Calculated properties

Task: estimate the r2SCAN result for F at the coincidence interface of Rh(111) with N-terminated TiN(111) (one solute atom per 1.00 nm², matched at 16:13 surface cells, rotated by 13.9°, TiN strained by -0.4% and -0.4%) (remark: not checked against measurements; an idealized interface, with no sites tried inside the TiN; a lower, rearranged form isn't counted; the host has moments that may be an artifact).
Answer: free-surface segregation energy from a substitutional site in bulk Rh (negative if bound) (solute on the TiN fracture surface) -4.97 eV

Q: What does r2SCAN give for Cu at the Σ5 (210)[001] symmetric tilt grain boundary in fcc Rh (one solute atom per 0.81 nm²) (remark: not checked against measurements; the host has moments that may be an artifact)?
A: The free-surface segregation energy from a substitutional site in bulk Rh (negative if bound) (solute at its most stable site on either fracture surface) is -0.77 eV.

Q: What does r2SCAN give for P at the coincidence interface of Rh(111) with O-terminated α-quartz SiO2(0001) (one solute atom per 0.81 nm², matched at 13:4 surface cells, rotated by 13.9°, SiO2 strained by -1.5% and -1.5%) (remark: not checked against measurements; an idealized interface, with no sites tried inside the SiO2; a lower, rearranged form isn't counted; the host has moments that may be an artifact; the fracture surfaces are metastable; the bare oxygen-rich face may have a lower form)?
A: The free-surface segregation energy from a substitutional site in bulk Rh (negative if bound) (solute on the Rh fracture surface) is -2.37 eV.

Q: What does r2SCAN give for S at the coincidence interface of Rh(111) with N-terminated WC-type TaN(0001) (one solute atom per 1.00 nm², matched at 16:13 surface cells, rotated by 13.9°, TaN strained by 1.5% and 1.5%) (remark: not checked against measurements; an idealized interface, with no sites tried inside the TaN; the fracture surfaces are metastable; the host has moments that may be an artifact)?
A: The free-surface segregation energy from a substitutional site in bulk Rh (negative if bound) (solute on the Rh fracture surface) is -3.51 eV.

Q: What does r2SCAN give for Ti at the coincidence interface of Rh(111) with β-Si3N4(0001) (one solute atom per 1.56 nm², matched at 25:3 surface cells, rotated by 30°, Si3N4 strained by 2% and 2%) (remark: not checked against measurements; an idealized interface, with no sites tried inside the Si3N4; the host has moments that may be an artifact; includes a transfer of charge that parted faces wouldn't have)?
A: The free-surface segregation energy from a substitutional site in bulk Rh (negative if bound) (solute on the Si3N4 fracture surface) is 1.39 eV.

Q: What does r2SCAN give for Cu-doped Rh(111)/bcc Ta(110) coincidence interface (interfacial solute density of one atom per 0.75 nm², 6:5 surface cells in coincidence at 19.5°, tantalum layer strained by -0.4% and -2.4%) (remark: not checked against measurements; an idealized interface, with no sites tried inside the Ta; the host has moments that may be an artifact; the conductor would break within itself first)?
A: The free-surface segregation energy from a substitutional site in bulk Rh (negative if bound) (solute on the Rh fracture surface) is -0.36 eV.

Task: estimate the r2SCAN result for F at the coincidence interface of Rh(111) with Ti(0001) (one solute atom per 1.00 nm², matched at 16:13 surface cells, rotated by 13.9°, Ti strained by 1.6% and 1.6%) (remark: not checked against measurements; an idealized interface, with no sites tried inside the Ti; a lower structure may exist; the conductor would break within itself first).
Answer: free-surface segregation energy from a substitutional site in bulk Rh (negative if bound) (solute on the Ti fracture surface) -6.67 eV

Q: What does r2SCAN give for the Rh(111)/Si-terminated 3C-SiC(111) coincidence interface containing Mn (one impurity atom per 0.75 nm², near-coincidence match of 4:3 surface cells, in-plane rotation 30°, misfit accommodated by straining SiC 0.7% and 0.7%) (remark: not checked against measurements; an idealized interface, with no sites tried inside the SiC; the conductor would break within itself first)?
A: The free-surface segregation energy from a substitutional site in bulk Rh (negative if bound) (solute on the Rh fracture surface) is -0.31 eV.

Task: estimate the r2SCAN result for P at the Rh(111)/N-terminated wurtzite AlN(000-1) coincidence interface (one impurity atom per 0.75 nm², near-coincidence match of 4:3 surface cells, in-plane rotation 30°, misfit accommodated by straining AlN -0.1% and -0.1%) (remark: not checked against measurements; an idealized interface, with no sites tried inside the AlN).
Answer: free-surface segregation energy from a substitutional site in bulk Rh (negative if bound) (solute on the Rh fracture surface) -1.88 eV

Task: estimate the r²SCAN+rVV10 result for interfacial Cl in the Rh(111)/two-layer graphene coincidence supercell (solute density one per 0.81 nm², 13:16 coincidence cell, 13.9° rotation, graphene strained by -1.6% and -1.6%) (remark: not checked against measurements; an idealized interface, with no sites tried inside the graphene; the host has moments that may be an artifact).
Answer: free-surface segregation energy from a substitutional site in bulk Rh (negative if bound) (solute on the Rh fracture surface) -5.07 eV